## anatase-type TiO2 with a clean exposed (101) plane, ordered monolayer of the thiol C6H6S (R-SH → RS* + H*, R = phenyl, H* on a surface anion), 5.17 × 10¹⁴ molecules/cm², 2 per cell
rev-vdW-DF2 results
remark: this kind of calculation missed its lab check
monolayer height, measured from the uncoated surface's highest atom to the molecules' highest atom with H omitted: 5.8 Å

## unmodified HfO2(001) in the monoclinic phase, ordered monolayer of the sulfonic acid C4H10O3S (R-SO3H → RSO3* + H*, R = butyl, H* on a surface anion), 2.53 × 10¹⁴ molecules/cm², 2 per cell
BEEF-vdW on rev-vdW-DF2 geometries results
remark: not checked against measurements; includes a rearrangement of the surface
energy of reaction per attached molecule starting from the unfunctionalised substrate and the gas (negative if downhill): -2.66 eV

## isolated Ru adatom on W(110) with 25% Pd in the top layer
transition-state theory on PBEsol with r2SCAN+rVV10's prefactor results
remark: not checked against measurements; the added element's arrangement is assumed
Γ_hop per path in the easiest direction at 25 °C: 4e-13 s⁻¹
Γ_hop per path in the easiest direction at 100 °C: 3.8e-08 s⁻¹
Γ_hop per path in the easiest direction at 250 °C: 0.018 s⁻¹
Γ_hop per path in the easiest direction at 400 °C: 25 s⁻¹

## orthorhombic V2B3 (Cmcm)
PBEsol + Boltzmann transport results
remark: the same calculation in r2SCAN missed its lab check
electron-phonon resistivity at 373 K along [100]: 16.3 micro-ohm cm
ρ_ph along the b axis at 373 K: 20.5 micro-ohm cm
electron-phonon resistivity at 373 K along [001]: 12.7 micro-ohm cm
direction-averaged phonon-limited resistivity at 373 K: 15.9 micro-ohm cm

## the gas-phase reaction Ru(CO)4(py) → Ru(CO)4 + pyridine, py: pyridine
ωB97M-V//PBE0-D3(BJ) results
remark: this method missed its lab check
BDE at 298 K: 102.0 kJ/mol
reaction Gibbs free energy at 298 K and 1 bar: 54 kJ/mol
reaction Gibbs free energy at 500 K and 1 bar: 20 kJ/mol
reaction Gibbs free energy at 700 K and 1 bar: -15 kJ/mol

## Ni at the coincidence interface between Cu(111) and bcc Ta(110), solute coverage 1 atom per 0.78 nm², 14:10 coincidence cell, 10.2° rotation, Ta strained 3.1% and -2.7%
RPBE results
remark: the same calculation in r2SCAN missed its lab check; an idealized interface, with no sites tried inside the Ta; the conductor would break within itself first
change in ideal work of separation per segregant atom, Rice-Wang thermodynamic model, segregant on the Cu fracture surface (negative if embrittling): 0.29 eV

## Al (Fm-3m), randomly placed P atoms on Al sites, 5.8 per 100 lattice sites
PBEsol results
rms displacement u_rms of atoms from their lattice sites: 0.10 Å
largest principal strain against the perfect crystal at equal volume (in any cell, uncertain by up to 2 points): 0.9 %

## ferroelectric Pca2_1 Hf0.5Zr0.5O2(001) film sandwiched between Ti-terminated TiC(111) electrodes under short-circuit conditions, abrupt monodomain MFM stack, ordered alloy of 8 cation layers, rs-TiC strained to the ferroelectric's lattice, P with respect to cubic fluorite
LDA on r2SCAN+rVV10 geometries results
remark: the same calculation in HSE06 missed its lab check; the film became distorted at an interface
electron SBH at the interface on the tail side of the polarization vector: 0.59 eV
electron Schottky barrier height with polarization pointing toward the interface: 0.41 eV
Φ_p (P pointing away from the interface): 3.37 eV
hole SBH at the interface on the head side of the polarization vector: 3.55 eV

## interstitial Al in amorphous Al3O3N, in charge state +3, mean value across supercells
RPA on r2SCAN's orbitals results
remark: not checked against measurements; a learned potential made the glass; a lower path may be missing; from 1 of 2 cells
barrier change versus r2SCAN for 10 Å migration from the most stable site: 0.13 eV

## clean Rh(111) surface, Mo atom (bonded to 2 O and 2 Cl, and to Rh of the surface) of intact adsorbed MoO2Cl2, surface concentration Γ = 1.01 nm⁻²
RPBE ΔSCF on r2SCAN+rVV10 geometries results
remark: its lab check passed, but had no case like this; its calibration, in a metal, may not carry over; at best metastable, as a reacted form is lower; less sure for a transition metal in a compound
Mo 3d5/2 XPS peak position on a Fermi-referenced binding-energy scale calibrated with one measured line: 229.48 eV

## wurtzite GaN alloyed with Zn and Sn at 4.17% and 4.17% of the cation sites, respectively, no applied stress, one SQS realization with cell contents Ga44Zn2Sn2N48
r2SCAN+rVV10 results
mean Z*_⊥(Ga), perpendicular to c: 2.65 e
mean Z*_33 of Ga (3 ∥ c): 2.78 e
mean Z*_⊥(Zn), perpendicular to c: 1.90 e
mean Z*_33 of Zn (3 ∥ c): 2.00 e
mean Z*_⊥(Sn), perpendicular to c: 3.24 e
mean Z*_33 of Sn (3 ∥ c): 3.46 e

## gas-phase dissociative ionization e⁻ + dioxane → C4H7O2 (SMILES [CH]1COCCO1) + H⁺ + 2 e⁻, parent molecule: 1,4-dioxane
r2SCAN-D4//ωB97X-D3(BJ) results
thermodynamic threshold (T = 0 K): 17.48 eV

## gas-phase dissociation Hf(iPr)Cl3⁺ → HfCl3 + iPr⁺
ωB97M-V//ωB97X-D3(BJ) results
remark: not checked against measurements
dissociation energy at 0 K: 1.70 eV

## bare rutile SnO2(110), ordered monolayer of the thiol C12H26S (R-SH → RS* + H*, R = dodecyl, H* on a surface anion)
BEEF-vdW on rev-vdW-DF2 geometries results
remark: this kind of calculation missed its lab check; sensitive to the slab's thickness; at one density or more, the slab's gap closes, so charge may pass between its sides
most stable coverage by energy per molecule (among 2.33, 3.11 and 4.66): 2.33 molecules/nm²

## alpha-Al2O3 (R-3c), C on Al's site next to a vacancy of Al, charge +2, spin 2, about C1 symmetry, nucleus: O with 4 Al at 1.87 to 1.99 Å, 6.24 Å from the atom with the most spin
r2SCAN on HSE06 geometries results
remark: the ground state is unsure
¹⁷O NQCC: 3.12 MHz
Voronoi atomic spin population ρ: 0.140 electrons

## I–Re pair (neutral atoms, isolated), lowest state found, E(AB) − E(A) − E(B)
scalar-relativistic r2SCAN results
remark: not checked against measurements
energy relative to the separated atoms at R = 0.9 Å: 494.8 eV
energy relative to the separated atoms at R = 1 Å: 316.2 eV
energy relative to the separated atoms at R = 1.1 Å: 205.2 eV

## gaseous IrOF⁺, doublet, cation of: fluorooxoiridium
ωB97X-D3(BJ) results
harmonic frequency 1 of 3 (lowest to highest): 66 cm-1
harmonic frequency 2 of 3 (lowest to highest): 818 cm-1
harmonic frequency 3 of 3 (lowest to highest): 1192 cm-1

## β-Si3N4(0001) with 6.0 NH2 and 6.0 NH per nm², etch step (*N)2SiF2 + COF2(g) → (*N)SiF3 + *N(COF) (COF2 breaking the Si-N back bond; once the site has reacted with 1 HF; the site also has a dative bond to *NH2), 1.50 nm² cell
HSE06-D3(BJ)//r2SCAN+rVV10 results
remark: r2SCAN+rVV10 missed its lab check on barriers
activation energy from the adsorbed state: 1.42 eV
TS energy relative to isolated reactants: 1.03 eV
reverse barrier height: 0.88 eV

## OH⁻-induced splitting of the Si–N bond of the water-solvated silicon nitride cluster SiF3-N(SiH3)2, 3 additional explicit water molecules, 1 M etchant, associative mechanism
ωB97M-V/SMD//B3LYP-D4 results
remark: this method missed its lab check; the change with temperature is unreliable; ωB97M-V's Si-N barriers are far below those from measured etch rates
ΔG‡ at 80 °C (maximum rise in G from the reactants or any prior minimum): 86.8 kJ/mol
log10 of the per-bond transition state theory rate in s⁻¹ at 80 °C in 1 M etchant: 0.0

## Ti3Al (P63/mmc), antisite disorder, long-range order parameter 0.75, where 1 is ordered and 0 random
LDA on PBEsol geometries results
g(E_F), electronic density of states per atom at the Fermi level: 0.79 states/(eV atom)
ΔE per atom with respect to the ideal crystal: 0.048 eV/atom

## wurtzite GaN alloyed with Be and Sn at 8.33% and 8.33% of the cation sites, respectively, no applied stress, one SQS realization with cell contents Ga40Be4Sn4N48
r2SCAN+rVV10 results
mean Z*_⊥(N), perpendicular to c: -2.63 e
mean Z*_33 of N (3 ∥ c): -2.76 e

## reduced-density amorphous InGaZnO4 (ρ = 5.24 g cm⁻³), O atom (bonded to 1 In and 2 Zn; 2.50 Å from the defect) at interstitial H (charge -1; as H on metal; nearest metals Zn at 1.7 Å, Zn at 1.8 Å, Zn at 2.9 Å, In at 3.0 Å and Ga at 3.6 Å)
r2SCAN results
remark: such values missed their lab check; a learned potential made the glass; usually not the lowest form at this charge; includes a lasting rearrangement of the glass
¹⁷O quadrupolar coupling constant C_Q: 4.95 MHz
η (EFG): 0.78

## methyl-functionalized amorphous SiO2 (model of SiOCH) with 2.8 Si-CH3/nm² and 1.4 OH/nm², reaction O-H* + Si2H6 → O-SiH3* + SiH4, surface cell area 1.45 nm², p = 10 Pa
transition-state theory on ωB97M-V//r2SCAN+rVV10 results
remark: r2SCAN+rVV10 missed its lab check on sticking probabilities; one patch of a glass that a learned potential made; the slab may have a lower form; with estimated vibrations
log10 of the net rate per site in s⁻¹ at 150 °C, ignoring competing reactions: -16.7
log10 of the net rate per site in s⁻¹ at 250 °C, ignoring competing reactions: -13.4
log10 of the net rate per site in s⁻¹ at 350 °C, ignoring competing reactions: -11.1
log10 of the net rate per site in s⁻¹ at 450 °C, ignoring competing reactions: -9.5

## dangling bond on an N atom bonded to two Si and one Al, near Si3N4/polar-Al0.25Ga0.75N interfaces, 1.2 Å into the amorphous Si3N4 from interface 1, the metal face, (0001), of Al0.25Ga0.75N against Si3N4, total charge 0, reaction: N-H + H′2 → N-H′ + HH′
HISS results
remark: one path at one site in one model; an end point may not be fully relaxed; not checked against measurements
relative energy of the initial configuration (zero: neutral passivated defect alone + gaseous H2): 1.28 eV